Simulation summary

Within DFT-HSE06, monoclinic Ba3 Bi4 In2 (C2/m) is found to have a computed band gap of 0.0 eV. The (100) face of tetragonal Cu1 Pt2 Zn1 (I4/mmm) (5.9 Å slab) was studied in DFT-r2SCAN, where its computed band gap equals 0.0 eV. Within DFT-HSE06, the (110) face of tetragonal Cr1 Ta4 W1 (P4/mmm) (6.7 Å slab) is found to have a computed band gap of 0.0 eV. The (110) face of monoclinic Ag2 As1 Mn2 S6 (C2/m) (10.1 Å slab) was studied in DFT (LDA) (remark: not the ground state), where its computed band gap equals 0.0 eV. monoclinic Cs1 Li1 Pb1 Se2 (C2/m) was studied in DFT-r2SCAN, where its computed band gap equals 1.9 eV. A (001) film of NbV6Mo2 (about 9 Å thick (on the ordered crystal's own axes), with Cr for the outermost V) was studied in DFT-HSE06, where its computed band gap equals 0.0 eV. The (010) face of alpha-HfSb2 (11.2 Å slab) was studied in DFT-HSE06, where its computed band gap equals 0.0 eV. Within DFT-HSE06, cubic Ni2 Sc1 Zr1 (Fm-3m) is found to have a computed band gap of 0.0 eV. cubic KNbO3 was studied in TASK, where its computed band gap equals 2.4 eV. When CdSiP2 (I-42d) is measured, the band gap is 2.2 eV (chalcopyrite, 0 K). CdSiP2 (I-42d) was studied in DFT (LDA), where its computed band gap equals 1.3 eV. Within DFT-HSE06, the (001) surface of ZrNiSi2 (Cmcm) (7.6 Å film) is found to have a computed band gap of 0.0 eV. The (001) face of orthorhombic In1 Sr3 Zn1 (Cmcm) (5.6 Å slab) was studied in DFT-HSE06, where its computed band gap equals 0.0 eV. Within DFT-r2SCAN, a two-dimensional crystal of rhombohedral As1 Se3 Sn1 (R3m) (1L) is found to have a computed band gap of 0.0 eV. Within DFT-HSE06, the (100) face of orthorhombic Al2 Ge1 La2 (Cmcm) (4.1 Å slab) is found to have a computed band gap of 0.0 eV. Within rVV10, a two-dimensional crystal of monoclinic Mo1 Se4 Ti1 (Cm) (number of layers: 4) is found to have a computed band gap of 0.0 eV. Within r2SCAN+SOC, the (100) face of tetragonal Al1 Ba1 Ga3 (I4mm) (13.6 Å slab) is found to have a computed band gap of 0.0 eV. orthorhombic Co6 Mn1 V1 (Amm2) was studied in PBEsol+DMFT, where its computed band gap equals 0.0 eV. Within DFT-r2SCAN, LaAuPt2 (Cmcm) is found to have a computed band gap of 0.0 eV. rhombohedral C1 Y3 (R-3m) was studied in DFT-HSE06, where its computed band gap equals 0.0 eV. Within DFT-HSE06, trigonal Rb2 S4 Sc1 Y1 (P-3m1) is found to have a computed band gap of 3.1 eV. Within rMS-RPBEl, the (101) face of tetragonal Br1 Cl2 Rb1 Sr1 (P4/mbm) (7.0 Å slab) (remark: doubtful: the cells may differ in a second way, such as a distortion that only some of them made, so their differences needn't come from the stated change) is found to have a computed band gap of 4.8 eV. A sheet of CaSb2F12 (P-1) (2 layers) was studied in HSE06+D3, where its computed band gap equals 7.4 eV. Within DFT-HSE06, BaBiSbB2O7 (R3) is found to have a computed band gap of 3.7 eV. The (11-20) face of trigonal Cu2 Ni7 (P-31m) (4.3 Å slab) was studied in DFT-HSE06, where its computed band gap equals 0.0 eV.